First-principles data

r²SCAN+rVV10 run on ZnSnO₃ in the amorphous state, one H2O molecule, at rest in the lowest-energy site of one cell, centered 2.42 Å from the nearest atom of the pristine glass, shortest contact H–O 1.71 Å (remark: a learned potential made the glass; for the intact gas, which may also react with the glass; the energy may include a settling of the glass; a lower site may be missing) finished: highest harmonic vibrational wavenumber of the guest in the rigid glass = 3220 1/cm, harmonic vibrational frequency of the guest's 2nd highest mode with the glass atoms frozen = 3180 1/cm, 3rd highest harmonic frequency of the guest (host atoms fixed) = 1650 1/cm, rigid-host harmonic frequency ω of guest mode 4 (in descending order of frequency) = 900 1/cm, rigid-host harmonic frequency ω of guest mode 5 (in descending order of frequency) = 790 1/cm, rigid-host harmonic frequency ω of guest mode 6 (in descending order of frequency) = 750 1/cm
PBE0-D3(BJ)/SMD//B3LYP-D4 run on aqueous cleavage of the Si-C bond of Si(OH)2F-CH2SiH3 (a cluster model of SiC or SiCO) by water (helped by NH3), 3 extra explicit H2O, [etchant] = 1 M, associative pathway (remark: this method missed its lab check; the change with temperature is unreliable) finished: per-bond log10 TST rate (rate in s⁻¹) for 1 M etchant at T = 80 °C = -6.8
LAK with a full core hole on r²SCAN geometries run on a-In-Zn-O (cation ratio In:Zn = 1:2), O atom (neighbours Zn at 1.98 Å (which has 5 O), Zn at 1.98 Å (4 O), In at 2.14 Å (5 O), In at 2.17 Å (5 O)), defect-free cell from quench 3, reconstructed into a lower-energy geometry, 1 eV spectral smearing, energy scale anchored to the experimental peak of ZnO (remark: such values missed their lab check; a learned potential made the glass) finished: rising-edge energy at 0.25 Mb in the O K-edge absorption spectrum = 531.74 eV, O K-edge absorption centroid position in the 528–548 eV window = 538.71 eV, O K-edge XAS peak position (1st of 4 peaks) = 533.5 eV, E_peak (O K-edge XAS, 2nd of 4 peaks) = 535.9 eV, photon energy at the 3rd of 4 O K-edge absorption maxima = 539.6 eV, X-ray absorption peak energy Ep (O K edge, 4th of 4 peaks) = 543.0 eV
r²SCAN run on amorphous 2:1:1 indium-gallium-zinc oxide, O atom (bonded to 1 In, 1 Ga and 1 Zn; 3.18 Å from the defect) at an O vacancy holding one H (charge -1; as H on metal; the missing O was bonded to 1 Ga and 2 Zn; nearest metals Zn at 1.6 Å, Ga at 1.6 Å, Zn at 2.6 Å, Zn at 2.7 Å and Zn at 3.4 Å) (remark: not checked against measurements; a learned potential made the glass; it may ionize in a larger cell; metals trap two of the electrons, and in HSE06 such forms are almost never as stable as charge +1; without the cell's charged background, about 0.2 eV higher per unit of positive charge; with the core hole its sign may differ) finished: initial-state O 1s core-level shift (CLS) from the mean O binding energy in the defect-free film = -0.23 eV, initial-state chemical shift of the O 1s XPS binding energy from the same atom's defect-free value = -0.08 eV
HISS run on near-interface V_O–F complex for a-Al₂O₃ on SnO(001), distance from interface 1 into the amorphous Al₂O₃: 1.1 Å (remark: one site in one model; one charge is only metastable; includes a wider rearrangement of the stack; the same calculation in HSE06 missed its lab check) finished: thermodynamic charge-state transition energy (+1/0) from the valence band top of SnO = 2.01 eV, thermodynamic charge-state transition energy (+1/-1) from the valence band top of SnO = 0.55 eV, thermodynamic charge-state transition energy (0/-1) from the valence band top of SnO = -0.92 eV
PBEsol on HSE06 geometries run on HfZrO₄ (Pc), pair made of Al at the Hf position and Sc at the Hf position, polar orthorhombic phase, Hf and Zr in alternate (001) planes, charge -1, spin 1/2, about C1 symmetry, nucleus: Hf with 7 O at 2.05 to 2.25 Å, 3.65 Å from the atom with the most spin (remark: this charge is never the stable one) finished: net spin within the atom's Voronoi cell = 0.000 electrons
GGA-PBEsol run on clean Al(111), band of the skeletal bend at C bonded to Mo and O (mixed with the skeletal bend at Mo bonded to three Al and five C; the highest in wavenumber of 4 such; 3 modes per cell) at the reacting site after the step Mo(CO)6 → Mo(CO)5* + CO*, A_cell = 1.1 nm² (remark: such values missed their lab check in r2SCAN+rVV10; the product may have lower forms) finished: intensity-weighted average harmonic wavenumber = 586 1/cm
HISS run on interstitial O near the interface of amorphous HfO2 on amorphous InGaZn4O7, 4.0 Å into the amorphous InGaZn4O7 from interface 2, bonded to 1 O at charge +2, bonded to 4 Zn at charge -2 (remark: one site in one model; not converged with the cell's size; the same calculation in HSE06 missed its lab check) finished: effective Hubbard correlation energy U of the defect at charge +1 = 0.14 eV, effective Hubbard correlation energy U of the defect at charge 0 = 1.11 eV
PBEsol on HSE06 geometries run on wurtzite AlN (P6₃mc), pair made of Ga at the Al position and an Al monovacancy, charge 0, spin 3/2, about Cs symmetry, nucleus: Al with 4 N at 1.86 to 1.89 Å, 3.76 Å from the atom with the most spin, mean of 2 alike finished: ²⁷Al quadrupolar coupling constant = -2.79 MHz, net spin within the atom's Voronoi cell = 0.003 electrons
PBEsol ΔSCF on HSE06 geometries run on amorphous La2O3 on amorphous HfO2, O atom (bonded to 4 La at 2.35 to 2.54 Å; 2.4 Å from the defect's centre; 3.1 Å into the amorphous La2O3 from the interface) at an O vacancy (charge +2; 3.5 Å into the amorphous La2O3 from the interface) in a stack (remark: atoms' shifts narrowly missed their lab check; one small model of the interface; includes a wider rearrangement of the stack) finished: O 1s core-level shift (CLS) referenced to the same atom in the defect-free cell = 0.07 eV, O 1s core-level shift in the initial-state approximation, with respect to the same atom in the absence of the defect = 0.12 eV, core-hole screening contribution to the O 1s shift with respect to the same atom in the absence of the defect = -0.05 eV
GGA-PBEsol run on O diffusion along the coincidence interface of Ru(0001) with Si-terminated 3C-SiC(111), 4:3 lattice match, 30° rotation, strains of 1.4% and 1.4% in SiC (remark: the same calculation in r2SCAN missed its lab check; an idealized interface) finished: Q along [21̄1̄0] (formation + migration) = 1.42 eV, Q along [011̄0] (formation + migration) = 1.42 eV, activation energy in the easiest direction minus the bulk value = 0.38 eV, lowest grain-boundary diffusion activation energy relative to bulk, including the segregation energy = -2.24 eV
r²SCAN-D4//ωB97X-D3(BJ) run on gas-phase ion-pair formation e⁻ + Sn(OH)(iPr-amd) → Sn(OH)⁻ + iPr-amd⁺ (rearranged) + e⁻, iPr-amd: N,N'-diisopropylacetamidinato (remark: not checked against measurements) finished: Eth (thermochemical, 0 K) = 8.17 eV
PBEsol on r²SCAN geometries run on Au substituted at the Zr position in non-crystalline Ru₅₀Zr₅₀, arithmetic mean over sites (remark: not checked against measurements; a learned potential made the glass; some hops end in hardly any well; only 1 site gave a value; sites were chosen for an easy hop of the host's atom) finished: vacancy-mediated migration barrier into an adjacent Zr vacancy = 0.53 eV
PBEsol ΔSCF on r²SCAN+rVV10 geometries run on hydroxylated m-HfO₂(001) slab with 7.6 bridge-bonded OH per nm² of surface, F atom (bonded to Hf of the surface; accepting an H bond from O) of reacted F2 (split into 2 × F (on Hf)), 0.95 nm⁻² coverage (remark: its lab check passed, but had no case like this; other products may be lower) finished: F 1s binding energy (referenced to the vacuum level of the adsorbate-free surface, calibrated to one measured line) = 689.34 eV
r²SCAN run on AlP (F-43m) with Te on 3.12% of the P sites (7.6×10²⁰ cm⁻³), periodic array of neutral dopants, at the undoped r2SCAN lattice, no spin-orbit coupling (remark: the same calculation in HSE06 missed its lab check) finished: theoretical Eg(doped) − Eg(undoped), taken between host-like band edges = -0.018 eV
HSE06 on r²SCAN geometries run on cubic GaAs (F4̄3m), Mg substituting for Ga at the Ga core of an intrinsic (vacancy-type) Frank partial, b = 1/3⟨111⟩, ξ = ⟨110⟩, SF plane (111), best core geometry from the search, supercell length 16.0 Å per defect along the line (remark: the same calculation in r2SCAN missed its lab check in Si; includes the potential of a charged line, which depends on the cell) finished: Eb to the dislocation (Eb > 0 attractive), EF − E_VBM = 0.1 eV = 1.09 eV, Eb to the dislocation (Eb > 0 attractive), EF − E_VBM = 1.22 eV = 0.68 eV